Simulation summary

According to PBE+rVV10L, a 2D form of BiTeI (remark: doubtful) has an IP of 5.97 eV.

According to LDA, a 2D form of BAs has an IP of 5.02 eV.

At the vdW-DF-cx level, a sheet of WMoS2Te2 (+2% biaxial strain in its plane) shows an IP of 5.18 eV.

According to PBEsol, a 2D form of GeTe has an IP of 4.06 eV.